FePbO3 in R-3 was studied in rev-vdW-DF2 (remark: doubtful: it includes the strain energy of another functional's geometry), where its formation energy equals -1.3 eV per atom.